Relaxed structures from a DFT study of a Si vacancy near the interface of Al2O3 on Si(001)

They can include metastable forms and reference structures, such as a clean host or a free molecule. Learned potentials proposed many of the starting structures, and made any amorphous part.

A periodic cell (Al54H4O93Si103, charge -2), relaxed in r2SCAN:
254
Lattice="10.8885 0 0 0 10.8885 0 0.0498 0.3116 31.9149" pbc="T T T"
O 4.235 7.342 0.155
Si 8.005 9.111 0.39
Si 0.245 5.422 0.515
Si 5.246 6.108 0.548
Si 10.812 0.59 0.641
Si 2.66 3.351 0.631
Si 3.296 8.576 0.688
Si 9.553 4.178 1.747
Si 1.516 7.184 1.712
Si 6.974 7.283 1.703
Si 6.21 0.943 1.855
Si 1.519 1.714 1.929
Si 9.599 9.887 1.875
Si 4.141 4.543 1.96
Si 4.499 10.061 2.141
Si 8.368 5.78 3.023
Si 5.463 2.923 3.087
Si 0.09 8.443 3.138
Si 8.108 0.252 3.21
Si 0.04 3.038 3.246
Si 2.851 0.338 3.313
Si 2.71 5.818 3.279
Si 5.631 8.416 3.334
Si 6.924 4.363 4.372
Si 9.537 1.638 4.535
Si 9.602 7.1 4.537
Si 1.426 9.805 4.543
Si 1.41 4.363 4.613
Si 4.161 7.095 4.606
Si 4.167 1.708 4.66
Si 6.942 9.764 4.71
Si 0.026 0.259 5.888
Si 8.215 3.032 5.878
Si 0.056 5.737 5.935
Si 5.542 5.658 5.851
Si 2.798 8.465 5.938
Si 5.531 0.284 5.976
Si 2.784 3.036 5.994
Si 8.306 8.412 6.009
Si 1.398 1.611 7.279
Si 6.9 1.657 7.308
Si 4.192 4.363 7.302
Si 9.584 4.355 7.284
Si 6.88 7.018 7.276
Si 1.445 7.081 7.299
Si 4.15 9.8 7.318
Si 9.638 9.8 7.334
Si 5.517 8.397 8.645
Si 2.758 0.247 8.66
Si 8.261 0.27 8.669
Si 0.04 2.965 8.653
Si 5.517 2.992 8.668
Si 2.818 5.709 8.654
Si 8.23 5.684 8.67
Si 0.095 8.432 8.678
Si 4.141 1.605 9.99
Si 1.435 4.323 9.99
Si 6.885 4.321 10.046
Si 4.171 7.041 10.048
Si 9.598 7.071 10.008
Si 6.897 9.76 10.002
Si 9.596 1.608 10.075
Si 1.429 9.769 10.07
Si 5.534 0.257 11.329
Si 0.066 5.693 11.336
Si 2.769 2.932 11.357
Si 8.198 2.943 11.43
Si 5.56 5.691 11.42
Si 2.79 8.383 11.404
Si 8.238 8.399 11.406
Si 0.052 0.221 11.452
Si 4.192 4.246 12.678
Si 9.569 4.366 12.694
Si 4.211 9.767 12.662
Si 1.43 1.592 12.787
Si 6.844 1.553 12.815
Si 1.407 7.003 12.755
Si 6.931 7.035 12.832
Si 9.548 9.749 12.83
Si 10.859 2.999 14.041
Si 2.838 5.577 13.988
Si 2.876 0.173 14.053
Si 10.902 8.334 14.149
Si 5.548 8.479 14.086
Si 5.468 2.92 14.169
Si 8.289 5.625 14.217
Si 8.158 0.202 14.252
Si 4.174 7.018 15.245
Si 1.465 4.235 15.347
Si 1.471 9.72 15.358
Si 9.51 1.701 15.502
Si 4.113 1.53 15.573
Si 6.859 4.232 15.553
Si 9.62 6.989 15.662
Si 6.782 9.73 15.706
Si 0.472 0.643 16.39
Si 2.157 2.327 16.578
Si 5.703 5.943 16.643
Si 2.696 8.169 16.613
Si 0.533 5.838 16.736
Si 7.993 8.133 17.003
Si 5.593 0.459 17.103
Si 7.977 2.731 17.067
O 1.583 7.053 17.128
O 6.861 6.956 17.267
O 6.969 1.397 17.522
H 0.15 0.354 17.818
H 4.914 5.405 17.771
O 3.612 8.707 17.818
O 2.133 2.37 18.244
O 0.448 5.053 18.17
O 8.549 8.757 18.372
O 8.354 3.308 18.504
O 5.186 0.374 18.741
Al 1.577 0.831 19.276
Al 0.967 3.614 19.274
O 1.452 10.007 19.271
Al 7.012 0.836 19.432
Al 3.733 8.205 19.466
O 8.769 0.551 19.614
O 0.31 2.009 19.725
O 2.402 4.634 19.686
O 5.422 7.536 19.655
O 5.309 4.674 19.836
Al 1.117 6.027 19.761
O 7.897 5.525 19.895
Al 8.639 9.559 19.946
O 2.231 7.44 19.989
Al 6.234 6.063 20.114
O 10.67 7.197 20.092
Al 7.696 3.697 20.197
O 6.586 2.264 20.317
O 6.904 10.088 20.292
Al 0.842 8.751 20.36
Al 4.396 11.079 20.436
O 2.844 1.02 20.516
O 0.077 4.704 20.5
Al 3.835 4.374 20.632
Al 9.813 1.5 20.673
Al 9.151 6.5 20.741
O 4.268 9.373 20.68
O 10.156 9.583 20.82
Al 6.003 8.679 20.967
O 8.087 8.013 21.086
O 9.091 3.038 21.216
O 4.098 2.957 21.655
O 5.257 0.663 21.91
O 6.132 6.511 21.851
Al 2.663 1.936 22.041
O 10.536 0.833 22.107
Al 5.837 2.441 22.097
O 6.939 3.977 22.077
O 3.414 5.452 22.056
O 1.355 9.129 22.13
O 1.467 3.246 22.189
Al 10.519 4.299 22.165
O 9.093 5.583 22.285
Al 10.595 9.921 22.547
O 6.198 9.058 22.728
Al 4.68 6.378 22.815
O 7.378 1.586 22.899
Al 8.18 8.333 22.897
Al 6.673 10.855 22.919
Al 8.337 3.036 23.02
Al 2.182 4.618 23.031
Al 7.233 5.481 23.148
O 0.723 5.566 23.06
O 9.974 8.203 23.196
O 8.344 10.105 23.247
O 2.02 0.948 23.325
O 3.97 7.867 23.276
Al 2.407 8.656 23.425
O 10.089 3.065 23.504
Al 0.272 1.596 23.671
O 5.315 2.665 23.981
O 5.487 5.46 24.04
Al 10.874 6.898 23.99
O 7.639 7.074 24.016
O 7.957 4.254 24.349
Al 4.954 9.112 24.276
O 10.713 10.683 24.277
O 2.968 3.962 24.434
O 5.759 10.738 24.506
O 1.447 7.756 24.619
O 3.205 9.763 24.576
Al 4.725 4.109 24.778
Al 9.064 10.428 24.859
Al 2.125 0.324 25.076
Al 5.047 1.328 25.069
O 0.961 1.892 25.403
O 10.22 6.073 25.387
O 3.409 1.442 25.579
Al 8.856 4.978 25.642
O 5.628 8.159 25.648
Al 7.337 7.586 25.713
O 8.431 9.043 25.775
O 8.588 0.803 25.94
Al 2.257 3.023 25.908
Al 1.886 8.246 26.306
O 1.414 10.044 26.437
O 4.485 4.296 26.544
O 1.788 4.811 26.494
O 7.686 5.985 26.498
O 5.795 1.909 26.563
O 3.362 7.252 26.849
O 9.896 4.166 26.85
Al 7.354 1.299 27.022
Al 0.271 5.574 26.98
Al 3.266 5.491 27.21
O 0.669 7.37 27.244
Al 5.068 7.937 27.411
Al 8.173 9.532 27.5
O 2.813 2.726 27.62
Al 4.678 2.761 27.712
O 7.163 8.115 27.715
Al 0.394 10.741 27.762
Al 9.673 2.847 27.948
O 7.946 2.602 27.988
O 9.894 9.59 28.017
O 7.036 10.793 28.051
O 5.577 6.401 28.309
Al 7.507 6.407 28.25
O 4.61 9.34 28.252
O 10.569 1.39 28.355
Al 10.588 7.981 28.607
O 9.284 6.809 28.68
O 4.384 1.263 28.815
O 0.479 5.232 28.82
Al 2.64 1.558 28.914
O 1.795 10.909 28.888
O 5.584 3.639 29.012
O 3.254 5.144 29.034
Al 5.388 10.667 28.975
O 7.839 5.013 29.413
Al 7.295 3.295 29.517
Al 5.003 5.247 29.499
O 9.799 3.43 29.626
Al 9.684 5.296 29.687
Al 1.746 4.471 29.756
O 1.6 2.666 29.916
O 0.702 8.509 29.858
Al 10.79 2.013 30.222
Al 1.482 9.917 30.353
O 7.326 1.978 30.67
O 5.804 10.7 30.659
O 0.442 0.304 31.045
O 5.508 5.594 31.092
O 10.292 6.057 31.138
H 8.656 8.762 31.099
O 2.835 9.766 31.367
Si 6.844 0.679 31.532
H 3.545 3.067 31.461
O 1.637 4.727 31.634
O 10.095 2.148 31.858

A periodic cell (Al54H4O93Si103, charge +2), relaxed in r2SCAN:
254
Lattice="10.8885 0 0 0 10.8885 0 0.0498 0.3116 31.9149" pbc="T T T"
O 1.531 4.218 0.006
O 4.096 7.291 0.119
Si 0.308 5.227 0.537
Si 5.076 6.013 0.498
Si 8.172 8.396 0.647
Si 2.616 3.174 0.71
Si 3.117 8.47 0.736
Si 10.54 0.903 0.895
O 9.625 2.314 0.901
Si 9.853 3.78 1.845
Si 6.87 6.875 1.804
Si 1.436 7.02 1.802
Si 9.528 9.821 1.844
Si 6.126 0.803 1.984
Si 4.097 4.399 1.973
Si 1.543 1.556 2.074
Si 4.459 9.851 2.153
Si 8.256 5.297 3.025
Si 5.367 2.783 3.168
Si 0.011 8.307 3.157
Si 8.05 0.074 3.276
Si 2.691 5.671 3.326
Si 2.817 0.081 3.374
Si 5.608 8.227 3.373
Si 0.174 2.797 3.532
Si 6.844 4.095 4.503
Si 9.548 6.827 4.455
Si 9.5 1.436 4.639
Si 1.364 9.603 4.609
Si 4.087 1.512 4.705
Si 4.132 6.928 4.661
Si 1.454 4.277 4.762
Si 6.89 9.576 4.756
Si 5.499 5.489 5.916
Si 5.482 0.119 6.021
Si 10.884 0.063 5.967
Si 8.18 2.826 5.982
Si 0.012 5.605 5.997
Si 8.267 8.168 5.984
Si 2.758 8.289 5.995
Si 2.766 2.857 6.082
Si 1.348 1.455 7.341
Si 9.542 4.205 7.332
Si 6.838 6.856 7.319
Si 9.591 9.577 7.347
Si 6.852 1.468 7.376
Si 4.163 4.199 7.369
Si 1.403 6.936 7.364
Si 4.097 9.649 7.36
Si 2.723 0.108 8.715
Si 5.492 2.841 8.73
Si 10.893 2.825 8.703
Si 8.195 5.543 8.719
Si 2.781 5.554 8.703
Si 0.063 8.288 8.738
Si 5.477 8.253 8.679
Si 8.229 10.965 8.697
Si 4.105 1.473 10.037
Si 1.394 4.188 10.033
Si 6.853 9.616 10.042
Si 9.555 1.454 10.095
Si 6.852 4.187 10.09
Si 4.132 6.907 10.08
Si 9.561 6.936 10.054
Si 1.39 9.643 10.115
Si 5.507 0.134 11.368
Si 2.736 2.812 11.398
Si 0.039 5.573 11.377
Si 2.762 8.261 11.44
Si 8.207 8.28 11.445
Si 8.173 2.81 11.459
Si 5.531 5.574 11.458
Si 0.023 10.995 11.493
Si 4.153 4.14 12.7
Si 9.538 4.251 12.715
Si 4.176 9.655 12.69
Si 6.815 1.442 12.842
Si 1.4 1.484 12.82
Si 1.372 6.898 12.787
Si 6.899 6.931 12.862
Si 9.511 9.648 12.859
Si 2.815 5.49 14.02
Si 10.84 2.909 14.071
Si 5.528 8.394 14.12
Si 2.849 10.959 14.084
Si 5.437 2.826 14.179
Si 8.271 5.539 14.238
Si 10.87 8.243 14.18
Si 8.143 11.001 14.289
Si 4.146 6.942 15.264
Si 1.44 4.158 15.369
Si 1.421 9.643 15.383
Si 9.493 1.627 15.525
Si 6.819 4.168 15.531
Si 4.095 1.441 15.576
Si 9.591 6.911 15.695
Si 6.765 9.654 15.732
Si 0.447 0.573 16.441
Si 2.149 2.256 16.583
Si 2.668 8.11 16.632
Si 5.682 5.877 16.654
Si 0.515 5.773 16.77
Si 7.952 2.714 17.041
Si 5.598 0.408 17.111
Si 7.972 8.075 17.056
O 1.574 6.982 17.179
O 6.85 6.873 17.299
O 6.972 1.366 17.511
H 4.879 5.331 17.763
O 3.609 8.708 17.784
H 0.128 0.305 17.872
O 2.18 2.344 18.241
O 0.422 5.003 18.209
O 8.522 8.741 18.416
O 8.287 3.357 18.458
O 5.206 0.355 18.74
Al 1.644 0.843 19.304
Al 1.081 3.616 19.271
O 1.549 10.019 19.277
Al 7.047 0.892 19.413
Al 3.765 8.28 19.453
O 8.81 0.623 19.608
O 2.529 4.674 19.561
O 5.476 7.651 19.564
Al 1.195 6.057 19.723
O 0.388 2.036 19.763
O 5.466 4.718 19.803
O 7.954 5.642 19.832
Al 8.68 9.656 19.946
Al 6.293 6.188 19.989
O 2.286 7.472 19.992
Al 7.636 3.799 20.127
O 10.72 7.223 20.065
O 6.6 2.303 20.308
O 6.931 10.185 20.332
Al 0.897 8.778 20.352
Al 4.478 11.079 20.434
O 2.941 1.046 20.499
Al 3.941 4.446 20.537
O 0.326 4.7 20.584
Al 9.841 1.601 20.668
Al 9.139 6.676 20.669
O 4.316 9.386 20.728
O 10.224 9.665 20.808
Al 6.067 8.71 20.979
O 9.08 3.154 21.142
O 8.115 8.145 21.085
O 4.18 3.057 21.582
O 6.135 6.664 21.751
O 5.25 0.742 21.944
Al 2.887 1.921 22.033
Al 5.879 2.513 22.048
O 6.95 4.08 22.039
O 3.44 5.516 21.974
O 10.557 0.95 22.15
Al 10.428 4.532 22.122
O 1.417 9.171 22.116
O 9.081 5.743 22.205
O 1.6 3.15 22.355
Al 10.707 10.023 22.535
Al 4.684 6.489 22.719
O 6.272 9.15 22.753
O 7.39 1.698 22.915
Al 8.355 3.146 22.949
Al 2.194 4.699 22.95
Al 8.23 8.464 22.895
Al 6.718 10.948 22.931
O 0.739 5.658 23.048
Al 7.245 5.598 23.073
O 10.017 8.301 23.169
O 2.162 0.927 23.268
O 4.01 7.961 23.285
O 8.417 10.236 23.277
Al 0.511 1.974 23.408
O 10.11 3.275 23.401
Al 2.444 8.742 23.437
O 5.25 2.741 23.925
O 5.512 5.583 23.95
Al 0.042 7.024 23.965
O 7.682 7.156 23.966
O 7.973 4.374 24.296
Al 4.994 9.193 24.276
O 0.05 10.617 24.319
O 2.971 4.204 24.448
O 5.754 10.835 24.507
O 1.484 7.839 24.642
Al 4.758 4.229 24.667
O 3.194 9.789 24.691
Al 9.258 10.444 24.837
Al 2.014 0.392 24.997
Al 4.995 1.41 25.016
O 0.977 2.089 25.217
O 10.273 6.216 25.385
O 3.366 1.547 25.601
Al 8.881 5.112 25.569
Al 7.415 7.686 25.646
O 5.729 8.304 25.657
O 8.582 9.045 25.716
Al 2.307 3.108 25.781
O 8.659 0.659 26.092
Al 1.988 8.45 26.27
O 4.539 4.39 26.444
O 5.827 2.006 26.483
O 7.748 6.122 26.476
O 1.505 10.236 26.541
O 1.834 4.903 26.67
O 9.875 4.287 26.8
O 3.476 7.46 26.76
Al 7.365 1.381 26.977
Al 3.432 5.726 27.009
Al 0.252 5.794 26.957
O 0.786 7.562 27.324
Al 8.245 9.742 27.348
Al 5.208 8.118 27.417
O 2.795 2.867 27.63
Al 4.736 2.893 27.601
O 7.262 8.303 27.717
Al 0.406 10.876 27.754
Al 9.632 3.004 27.908
O 7.932 2.666 28.007
O 9.93 9.76 27.991
O 7.056 10.92 28.054
O 10.676 1.608 28.184
Al 7.609 6.589 28.211
O 5.68 6.556 28.273
O 4.68 9.421 28.389
Al 1.92 4.262 28.649
Al 10.602 8.18 28.629
O 4.45 1.354 28.745
O 0.446 5.208 28.719
O 9.395 6.916 28.68
O 3.331 5.318 28.785
Al 2.733 1.574 28.899
O 5.58 3.788 28.898
Al 5.502 10.779 28.969
O 1.655 11.079 29.115
O 7.928 5.154 29.346
Al 7.258 3.533 29.427
Al 4.993 5.401 29.385
O 9.799 3.429 29.687
Al 9.773 5.371 29.673
O 1.728 2.815 29.777
Al 0.104 2.158 29.933
O 0.346 8.794 30.089
Al 1.169 10.169 30.592
O 5.976 10.999 30.681
O 7.153 2.535 30.866
O 5.43 5.578 31.027
H 8.162 8.739 31.076
O 0.08 0.85 31.165
O 10.272 5.93 31.24
Si 6.52 1.284 31.583
H 3.451 2.765 31.573
O 2.476 9.839 31.639

A periodic cell (Al54H4O93Si103), relaxed in r2SCAN:
254
Lattice="10.8885 0 0 0 10.8885 0 0.0498 0.3116 31.9149" pbc="T T T"
O 4.082 7.381 0.082
Si 7.969 9.115 0.383
Si 0.342 5.291 0.508
Si 5.131 6.163 0.486
Si 2.681 3.294 0.688
Si 3.136 8.556 0.754
Si 10.552 0.972 0.939
O 9.672 2.414 0.874
Si 6.927 7.221 1.644
Si 9.88 3.881 1.825
Si 1.444 7.101 1.792
Si 6.158 0.905 1.884
Si 9.537 9.929 1.887
Si 1.583 1.671 2.039
Si 4.156 4.522 1.96
Si 4.476 9.963 2.153
Si 8.251 5.513 2.897
Si 5.405 2.865 3.119
Si 0.025 8.418 3.136
Si 8.037 0.197 3.269
Si 2.71 5.755 3.31
Si 5.628 8.326 3.34
Si 2.833 0.194 3.359
Si 0.186 2.884 3.513
Si 6.874 4.237 4.415
Si 9.562 6.933 4.425
Si 9.5 1.532 4.627
Si 4.153 7.03 4.632
Si 1.383 9.704 4.589
Si 4.12 1.618 4.68
Si 1.472 4.36 4.746
Si 6.901 9.676 4.741
Si 10.892 0.156 5.948
Si 8.194 2.959 5.935
Si 5.517 5.58 5.877
Si 5.499 0.209 6.003
Si 0.022 5.699 5.964
Si 8.274 8.26 5.963
Si 2.779 8.386 5.971
Si 2.785 2.942 6.065
Si 1.368 1.533 7.326
Si 6.874 1.573 7.339
Si 4.189 4.286 7.344
Si 9.564 4.298 7.314
Si 6.854 6.935 7.298
Si 1.422 7.021 7.336
Si 4.119 9.735 7.348
Si 9.606 9.661 7.33
Si 2.739 0.181 8.699
Si 8.243 0.166 8.668
Si 0.019 2.905 8.681
Si 5.511 2.921 8.707
Si 2.797 5.635 8.676
Si 8.212 5.623 8.701
Si 5.496 8.331 8.661
Si 0.079 8.364 8.716
Si 4.124 1.546 10.021
Si 1.416 4.261 10.016
Si 9.581 7.009 10.04
Si 6.873 9.693 10.023
Si 9.575 1.527 10.078
Si 6.872 4.259 10.075
Si 4.15 6.979 10.064
Si 1.408 9.711 10.102
Si 5.522 0.2 11.35
Si 2.753 2.877 11.38
Si 8.188 2.875 11.442
Si 0.055 5.638 11.362
Si 5.546 5.638 11.438
Si 2.776 8.324 11.425
Si 8.223 8.347 11.428
Si 0.037 0.17 11.475
Si 4.172 4.2 12.69
Si 9.557 4.309 12.706
Si 4.196 9.713 12.679
Si 1.418 1.542 12.809
Si 6.833 1.5 12.831
Si 1.392 6.954 12.779
Si 6.916 6.988 12.85
Si 9.532 9.701 12.849
Si 2.832 5.539 14.007
Si 10.856 2.959 14.057
Si 5.54 8.438 14.103
Si 2.863 11.01 14.071
Si 5.454 2.878 14.167
Si 8.283 5.587 14.226
Si 10.886 8.291 14.169
Si 8.156 0.162 14.271
Si 4.16 6.988 15.263
Si 1.457 4.203 15.364
Si 1.447 9.681 15.38
Si 9.509 1.67 15.516
Si 6.837 4.207 15.538
Si 4.111 1.488 15.571
Si 9.61 6.951 15.69
Si 6.785 9.689 15.718
Si 0.467 0.615 16.416
Si 2.16 2.294 16.573
Si 5.698 5.918 16.648
Si 2.679 8.138 16.631
Si 0.526 5.803 16.763
Si 7.966 2.733 17.039
Si 7.989 8.108 17.039
Si 5.608 0.43 17.09
O 1.582 7.012 17.182
O 6.86 6.919 17.299
O 6.984 1.381 17.511
H 4.898 5.38 17.766
O 3.603 8.715 17.813
H 0.161 0.352 17.855
O 2.154 2.355 18.241
O 0.434 5.025 18.207
O 8.537 8.751 18.415
O 8.303 3.343 18.474
O 5.215 0.358 18.728
Al 1.624 0.833 19.289
Al 1.058 3.607 19.269
O 1.501 10.01 19.299
Al 7.047 0.876 19.4
Al 3.748 8.252 19.467
O 8.808 0.601 19.62
O 2.502 4.655 19.6
O 5.452 7.604 19.612
Al 1.17 6.042 19.732
O 0.379 2.022 19.784
O 5.43 4.686 19.817
O 7.932 5.605 19.852
Al 6.271 6.141 20.036
O 2.265 7.455 20.009
Al 8.671 9.634 19.953
Al 7.642 3.76 20.14
O 10.698 7.206 20.084
O 6.593 2.276 20.311
O 6.923 10.163 20.322
Al 0.873 8.761 20.375
Al 4.475 11.074 20.415
O 2.931 1.03 20.484
Al 3.916 4.413 20.565
O 0.277 4.683 20.574
Al 9.838 1.566 20.689
Al 9.121 6.641 20.683
O 4.305 9.382 20.714
O 10.196 9.636 20.845
Al 6.05 8.707 20.974
O 8.09 8.109 21.09
O 9.074 3.116 21.161
O 4.165 3.017 21.602
O 6.132 6.586 21.798
O 5.242 0.705 21.941
Al 2.863 1.882 22.036
O 3.428 5.474 22.008
Al 5.869 2.471 22.06
O 6.94 4.032 22.054
Al 10.416 4.496 22.129
O 1.393 9.131 22.14
O 10.536 0.915 22.18
O 9.066 5.706 22.219
O 1.58 3.121 22.355
Al 10.678 9.981 22.573
O 6.253 9.109 22.749
Al 4.677 6.434 22.761
O 7.382 1.649 22.91
Al 8.21 8.416 22.906
Al 6.703 10.905 22.948
Al 8.346 3.097 22.967
Al 2.185 4.654 22.982
Al 7.229 5.549 23.094
O 0.73 5.618 23.055
O 9.995 8.244 23.188
O 2.134 0.894 23.274
O 3.992 7.915 23.291
O 8.4 10.181 23.302
Al 0.499 1.947 23.428
O 10.101 3.248 23.415
Al 2.424 8.694 23.458
O 5.24 2.677 23.944
O 5.495 5.52 23.994
Al 10.914 6.973 23.986
O 7.668 7.113 23.986
O 7.961 4.322 24.303
Al 4.97 9.147 24.291
O 10.914 10.552 24.347
O 2.962 4.137 24.468
O 5.737 10.782 24.513
Al 4.745 4.156 24.706
O 1.468 7.79 24.665
O 3.185 9.761 24.676
Al 9.223 10.427 24.877
Al 1.982 0.338 25.013
Al 4.965 1.348 25.041
O 0.958 2.046 25.228
O 10.263 6.151 25.4
O 3.333 1.487 25.616
Al 8.879 5.036 25.581
Al 7.39 7.62 25.67
O 5.701 8.221 25.652
Al 2.289 3.057 25.826
O 8.501 9.042 25.775
O 8.668 0.761 25.997
Al 1.95 8.355 26.319
O 5.797 1.923 26.502
O 4.522 4.28 26.486
O 7.735 6.04 26.475
O 1.473 10.146 26.558
O 1.837 4.844 26.679
O 9.879 4.202 26.793
O 3.441 7.353 26.766
Al 7.349 1.294 26.958
Al 0.248 5.7 26.976
Al 3.443 5.627 27.079
O 0.748 7.474 27.355
Al 5.164 7.999 27.404
Al 8.184 9.578 27.464
O 2.738 2.799 27.668
Al 4.725 2.79 27.661
O 7.197 8.153 27.759
Al 0.377 10.763 27.796
Al 9.603 2.894 27.872
O 7.906 2.588 27.972
O 9.884 9.651 28.028
O 7.022 10.816 28.02
O 10.64 1.502 28.191
O 5.614 6.396 28.224
Al 7.56 6.426 28.23
O 4.613 9.344 28.282
O 4.385 1.255 28.693
Al 1.897 4.176 28.726
O 0.427 5.125 28.73
O 9.344 6.803 28.687
Al 10.569 8.065 28.684
O 3.33 5.198 28.844
Al 2.686 1.495 28.931
Al 5.419 10.676 28.95
O 5.583 3.638 29.003
O 1.611 11.003 29.138
O 7.882 4.993 29.375
Al 5.01 5.275 29.439
Al 7.291 3.284 29.518
O 9.765 3.344 29.655
Al 9.734 5.261 29.685
O 1.68 2.727 29.823
Al 0.049 2.071 29.946
O 0.371 8.727 30.089
Al 1.107 10.136 30.645
O 5.727 10.794 30.647
O 7.351 1.997 30.715
O 5.456 5.661 31.035
H 8.63 8.792 31.085
O 10.929 0.807 31.198
O 10.275 5.894 31.202
H 3.506 2.899 31.539
Si 6.799 0.696 31.555
O 2.438 9.899 31.671
O 1.641 4.635 31.875
